DFT results

| compound | space group | case | theory | static dielectric constant εs (AMSET input) | effective polar-optical-phonon (POP) energy [meV] |
|---|---|---|---|---|---|
| BiSrO2I | No. 63 | - | phonons at Γ and the response to a field (r2SCAN+rVV10) | 12.1 | 32 |
| stannite ZnCu2SiTe4 | - | - | phonons at Γ and the response to a field (r2SCAN+rVV10) | 12.7 | 25 |
| perovskite BiSrO3 | - | - | phonons at Γ and the response to a field (r2SCAN) | 30.6 | 46 |
| AuK2P | No. 63 | - | phonons at Γ and the response to a field (r2SCAN) | 12.0 | 18 |
| α-La2S3 | - | - | phonons at Γ and the response to a field (r2SCAN+rVV10) | 18.5 | 36 |
| Ga2Cu2Te3Se | No. 5 | - | phonons at Γ and the response to a field (r2SCAN+rVV10) | 13.1 | 26 |
| CsPO3 | No. 14 | - | phonons at Γ and the response to a field (r2SCAN+rVV10) | 5.6 | 31 |
| IrTe6I3 | R-3c | temperature: 600, bands: hse06, carriers: holes, doping: 19 | phonons at Γ and the response to a field (r2SCAN+rVV10) | 24.5 | 13 |
| γ-Ca2SiO4 | - | - | phonons at Γ and the response to a field (r2SCAN) | 7.6 | 64 |
| HfSnO3 | R-3 | - | phonons at Γ and the response to a field (r2SCAN+rVV10) | 14.1 | 69 |
| AgZn2GaS4 | I-4 | temperature: 600, bands: hse06, carriers: holes, doping: 19 | phonons at Γ and the response to a field (r2SCAN+rVV10) | 8.7 | 40 |
| spinel In2CdO4 | - | - | phonons at Γ and the response to a field (r2SCAN) | 10.3 | 61 |
| Bi2Ba2O5 | No. 14 | - | phonons at Γ and the response to a field (r2SCAN) | 36.7 | 40 |
| Mg2BaO3 | No. 71 | - | phonons at Γ and the response to a field (r2SCAN) | 15.3 | 54 |
| CdAg2SiTe4 | No. 121 | - | phonons at Γ and the response to a field (r2SCAN) | 11.9 | 17 |
| Al2Te2Se | Cc | temperature: 600, carriers: electrons, doping: 19 | phonons at Γ and the response to a field (r2SCAN+rVV10) | 9.1 | 28 |
| foordite Nb2SnO6 | - | - | phonons at Γ and the response to a field (r2SCAN) | 105.2 | 62 |
| Ga4GeSb2Te | No. 121 | temperature: 600, bands: hse06, carriers: electrons, doping: 19 | phonons at Γ and the response to a field (r2SCAN+rVV10) | 16.4 | 24 |
| InBi3Se6 | No. 160 | - | phonons at Γ and the response to a field (r2SCAN+rVV10) | 50.0 | 20 |
| Ta8BaO14 | No. 55 | - | phonons at Γ and the response to a field (r2SCAN) | 24.5 | 56 |
| Ge3As2P | C2/m | - | phonons at Γ and the response to a field (r2SCAN+rVV10) | 13.1 | 29 |
| InSbS4 | P2/m | - | phonons at Γ and the response to a field (r2SCAN+rVV10) | 14.4 | 37 |
| SnP2Se3S3 | No. 146 | - | phonons at Γ and the response to a field (r2SCAN+rVV10) | 11.2 | 23 |
| KSb2Se4 | No. 2 | - | phonons at Γ and the response to a field (r2SCAN+rVV10) | 22.9 | 18 |
| Cu2Ba4O7 | No. 12 | temperature: 900, bands: hse06, carriers: electrons, doping: 19 | phonons at Γ and the response to a field (r2SCAN+U) | 15.8 | 29 |
| Al4SnSb2Te | I-42m | - | phonons at Γ and the response to a field (r2SCAN+rVV10) | 12.4 | 35 |
| Au3La3Sb4 | No. 220 | - | phonons at Γ and the response to a field (r2SCAN) | 28.7 | 13 |
| ordered Hg0.25Zn0.75Se | No. 31 | - | phonons at Γ and the response to a field (r2SCAN) | 11.6 | 21 |
| SnKSb | No. 186 | - | phonons at Γ and the response to a field (r2SCAN) | 12.2 | 16 |
| Bi2Te2S | R-3m | temperature: 600, bands: hse06, carriers: electrons, doping: 19 | phonons at Γ and the response to a field (r2SCAN+rVV10) | 59.8 | 23 |
| chalcopyrite CdGeP2 | No. 122 | temperature: 600, bands: hse06, carriers: electrons, doping: 19 | phonons at Γ and the response to a field (r2SCAN) | 13.2 | 38 |
| InSbTe3 | R3m | - | phonons at Γ and the response to a field (r2SCAN+rVV10) | 71.5 | 16 |